Calculated properties

| Compound | Space group | System | Functional | Remark | Result |
|---|---|---|---|---|---|
| clean Ru(0001) surface | - | surface Ru atom (bonded to 9 Ru, and to W of the adsorbate; 0.1 Å above the adsorbate-free surface's top heavy atom) beside reacted WCl6 (split into Cl4W (on Ru) and 2 × Cl (on Ru)), surface coverage 0.99 nm⁻² | r²SCAN on r²SCAN+rVV10 geometries | other products may be lower | Bader effective charge of ruthenium in the ground state -0.17 e; Bader charge on core-ionised Ru, counting the hole's positive charge -0.46 e |
| 4H-SiC | - | vacancy–Ge defect pair (Vac(C)–Ge(Si)), Si on h and C on k, m = 0 μB at charge 0, m = 1 μB at charge -1, q = -1 in a metastable configuration | HISS | such values missed their lab check | reorganization energy in charge state 0, from the optimized geometry of charge state -1 0.62 eV; dimensionless Huang–Rhys coupling constant S for the defect relaxing in charge state 0 from its charge -1 geometry 16; effective harmonic phonon energy of the q = 0 potential energy curve in the 0/-1 configuration coordinate diagram 34 meV; reorganization energy in charge state -1, from the optimized geometry of charge state 0 0.57 eV; dimensionless Huang–Rhys coupling constant S for the defect relaxing in charge state -1 from its charge 0 geometry 16; effective harmonic phonon energy of the q = -1 potential energy curve in the 0/-1 configuration coordinate diagram 33 meV |
| GaN | - | S–Mn defect pair (S(N)–Mn(Ga)), charge +1, spin 2, about Cs symmetry, nucleus: Mn with 3 N at 1.90 to 1.97 Å and 1 S at 2.34 Å, part of the defect and with the most spin | DFT-HSE06 | transition-metal guests' couplings missed their lab check; the orbital term is left out, and may be large | A_iso(⁵⁵Mn) -56.7 MHz; uniaxial hyperfine parameter b of manganese-55 (defined by A∥ = a + 2b) 19.7 MHz |
| polar orthorhombic (Pca21) ZrO2 with Ti on 12.5% of the cation sites | - | (001) film at -2% biaxial strain, one quasi-random Zr28Ti4O64 cell, uniform polarization reversal through the tetragonal structure | r²SCAN+rVV10 | - | VTS per cation 32.50 Å3; computed electronic band gap (at the transition state) 3.5 eV |
| surface-fluorinated monoclinic HfO2(001) bearing 7.6 bridging fluorine atoms per square nanometer | - | Cl atom (in ClF2; bonded to 2 F, and to O of the surface) of reacted ClF3 (split into ClF2 (on O) and F (on Hf)), surface coverage 0.95 nm⁻² | r²SCAN ΔSCF on r²SCAN+rVV10 geometries | its lab check passed, but had no case like this; one of several forms of this termination; the surface is metastable, as it has a lower form; other products may be lower; less sure, as electrons probably drifted into a level that the hole pulls down | Cl 2p3/2 BE (vs. E_vac of the adsorbate-free surface, one-point calibration to experiment) 210.21 eV |
| beta-Ga2O3 | C2/m | Fe on Ga's site next to Mg on Ga's site, in its lowest form at each charge | DFT-r2SCAN | the supercell may bias an open shell's anisotropy; not checked against measurements | P_min (q = 0), lowest principal value of the elastic dipole tensor Pij (P > 0 for expansion) -0.6 eV; middle principal value of the elastic dipole tensor Pij at q = 0 (positive = expands the crystal) 1.2 eV; largest principal value of the elastic dipole tensor in charge state 0 (positive for lattice expansion) 4.3 eV |
| the aqueous oxidation of the Si-H bond of SiH3-H by H2SO5 | - | 3 further explicit waters, etchant at 1 mol/L, its parts already together, one-step oxidation | PBE0-D3(BJ)/SMD//B3LYP-D4 | this method missed its lab check; B3LYP-D4 and ωB97M-V disagree, so the saddle may be misplaced | activation free energy at 25 °C (largest rise from the reactants or any earlier minimum) 122.3 kJ mol⁻¹; log10 of the Eyring rate constant per bond (s⁻¹) at 25 °C and 1 M preassociated etchant -8.6 |
| bare β-Mo2N(001) | - | ordered monolayer of the carboxylic acid C9H18O2 (R-COOH → RCOO* + ½ H2, R = octyl), 5.54 molecules per nm², 1 per cell | rev-vdW-DF2 | not checked against measurements; r2SCAN+rVV10's magnetism here may be an artefact | work function of the surface without the monolayer 4.14 eV |
| gaseous NHBr2 | - | name: dibromoamine | binary-encounter-Bethe (BEB) theory on G0W0 levels//ωB97X-D3(BJ) | not checked against measurements | electron-impact total ionization cross section (TICS) at 70 eV 10.7 Å²; electron-impact total ionization cross section (TICS) at 100 eV 10.2 Å²; electron-impact total ionization cross section (TICS) at 200 eV 7.74 Å²; electron-impact total ionization cross section (TICS) at 500 eV 4.40 Å²; electron-impact total ionization cross section (TICS) at 1000 eV 2.63 Å² |
| a-Si2N2O terminated by NH2 (1.7 nm⁻²), OH (3.4 nm⁻²) and NH (3.4 nm⁻²) | - | C atom (bonded to H, O and C, and to N of the surface) of intact adsorbed butanal, surface coverage 0.85 nm⁻² | PBEsol ΔSCF on r²SCAN+rVV10 geometries | not checked against measurements; one small patch, and a learned potential made the glass; the surface is metastable, as it has a lower form | core-level C 1s binding-energy shift (relative to C bonded to H, O and C in gaseous butanal) -1.17 eV |
| RuSi | Pm-3m, No. 221 | Mo diffusion by exchange with a vacancy, Si-site substitutional–vacancy pair, vacancy also on the Si site | PBEsol on r²SCAN geometries | the same calculation in r2SCAN missed its lab check; an upper bound | activation energy for diffusion with a frozen-in vacancy concentration 3.03 eV |
| clean (110)-oriented InP surface | - | F atom (bonded to P of the surface; one of 2 alike) of reacted NF3 (split into N (on In and P), 2 × F (on P) and F (on In)), surface coverage 0.68 nm⁻² | r²SCAN+rVV10 | other products may be lower | F–P bond length to the surface 1.63 Å; height z (z = 0 at the top heavy atom of the adsorbate-free surface) 0.7 Å |
| a vacancy of Al at the 180° domain wall on (21-30) in wurtzite AlN | - | an IDB* with a kink every 2½ cells, whose step moves those kinks, charge -3, one defect per 123 Å² of wall | r²SCAN on r²SCAN+rVV10 geometries | not checked against measurements; uncorrected for its images' field, which can attract the wall | overall energy barrier for the domain wall to pass the defect, easier direction 2.223 eV; maximum cumulative energy rise as the domain wall passes the defect, harder direction 2.255 eV |
| α-cristobalite SiO2(101) surface with a single-silanol density of 4.9 nm⁻² | - | reaction O-TaCl4* + AlHMe2 → O-TaHCl3* + AlMe2Cl (ligand swap with a co-reactant; following O-H* + TaCl5 → O-TaCl4* + HCl; the grafted Ta is bonded to one O and one OH of the surface), surface supercell of 1.63 nm² | RPBE//r²SCAN+rVV10 | not checked against measurements; the saddle may be that of another motion | activation energy (largest minimum-to-saddle rise) 0.41 eV; transition-state energy relative to the separated reactants -0.25 eV; energy barrier of the reverse surface reaction, from adsorbed products 0.71 eV; overall kinetic barrier for reaction and desorption (largest cumulative climb between any state and a later one) 0.53 eV |
| gaseous AsH2Cl | - | name: chloroarsine | G0W0@ωB97X-D3(BJ)//ωB97X-D3(BJ) | - | ionization energy of occupied level 1, counted from the highest, degenerate levels grouped 10.4 eV; ionization energy of occupied level 2, counted from the highest, degenerate levels grouped 11.5 eV; ionization energy of occupied level 3, counted from the highest, degenerate levels grouped 12.4 eV; ionization energy of occupied level 4, counted from the highest, degenerate levels grouped 13.8 eV; ionization energy of occupied level 5, counted from the highest, degenerate levels grouped 14.0 eV |
| Zn on Ti's site in amorphous Ti47N33O20 | - | mean over sites | DFT-r2SCAN | not checked against measurements; a learned potential made the glass; some hops end in hardly any well; only 1 site gave a value; sites were chosen for an easy hop of the host's atom | energy barrier for hopping into an adjacent Ti vacancy 0.12 eV; activation energy offset from titanium self-diffusion by vacancy hopping (migration energy difference minus vacancy binding energy) -0.91 eV |
| Mo | Im-3m, No. 229 | pair of substitutional Si and Cl atoms on the Mo sublattice, 108-site supercell, 3.15 Å apart on lattice sites 2.73 Å apart, no shared host neighbours | DFT-r2SCAN | this method missed its lab check on indium's pairs in Cu and Ag; may not be converged with the k-mesh | binding energy (positive for attraction) 0.052 eV |
| zircon (ZrSiO4) | - | Y–Al defect pair (Y(Zr)–Al(Si)), charge -1, spin 1/2, about Cs symmetry, nucleus: Al with 4 O at 1.70 to 1.80 Å, part of the defect, 1.8 Å from the atom with the most spin | DFT-HSE06 | the isotropic part lacks core polarization | ²⁷Al principal hyperfine constant Aii (smallest in magnitude) -20.2 MHz; aluminum-27 A-tensor principal value ranked second by magnitude -24.2 MHz; aluminum-27 A-tensor principal value with the largest magnitude -25.0 MHz |
| anatase TiO2 with 4 Ti replaced by P and 1 Ti vacancy per 16 f.u. | - | stress-free P1 structure, lowest-energy arrangement identified, parent anatase axes, a ≤ b | DFT-PBEsol | not checked against measurements | length of lattice vector a 3.750 Å; lattice parameter b 4.053 Å; lattice constant c 9.679 Å; formula unit volume Vfu 36.77 Å3; maximum angular distortion of the unit cell from 90° 0.8 degrees |
| decomposition of surface-bound CH3C(CH3)OH to surface-bound CH3C(CH2)OH and hydrogen adatom on W(110) | - | - | harmonic transition-state theory on r²SCAN+rVV10//rev-vdW-DF2 | the same calculation in rev-vdW-DF2 missed its lab check on barriers | decadic logarithm of the forward rate coefficient in s⁻¹ at 200 °C 10.5; decadic logarithm of the forward rate coefficient in s⁻¹ at 300 °C 10.9; decadic logarithm of the forward rate coefficient in s⁻¹ at 400 °C 11.3; log10 of the reverse rate constant in s⁻¹ at 300 °C, per site at unit coverages 0.1 |
| SiH3Cl adsorbed on Si-terminated IrSi(011) (axes b < a < c) with 7.6 Si per nm² adsorbed beforehand | - | A = 1.57 nm² | rev-vdW-DF2 | - | silicon–hydrogen bond length in the adsorbate 1.49 Å; silicon–chlorine bond length in the adsorbate 2.08 Å |
| the fcc Rh(111) / 7 atomic planes of N-terminated rock-salt TaN(111) / fcc Rh(111) junction | - | listed from the bottom up, matched at 4:3:4 surface cells, strained by up to 0.1%, each crystal's close-packed rows turned from the last one's by 30° then 30°, the two leads aligned | DFT-PBEsol | the same calculation in r2SCAN missed its lab check; an idealized interface; a layer is distorted or partly rebuilt; counted to the lower form of the bare face | adhesion energy Wad between the bottom Rh and the TaN film 1.37 J/m^2; work of adhesion between the TaN and the upper Rh 1.40 J/m^2 |
| amorphous Ga-Zn oxide (Ga:Zn = 2:1) | - | O atom (bonded to 2 Ga and 1 Zn at 1.83 to 1.99 Å) (the higher in coupling of 2 such), defect-free, quenched sample 4 | LAK on r²SCAN geometries | such values missed their lab check; a learned potential made the glass | ¹⁷O C_Q 5.22 MHz |
| hydroxylated monoclinic ZrO2(-111) surface (4.5 bridging OH/nm²) | - | C atom (bonded to H, O and 2 C) of intact adsorbed AlMe2(OiPr), surface coverage 0.75 nm⁻² | PBEsol ΔSCF on r²SCAN+rVV10 geometries | its lab check passed, but had no case like this; a bond of the surface opens | C 1s BE (vs. E_vac of the adsorbate-free surface, one-point calibration to experiment) 290.98 eV |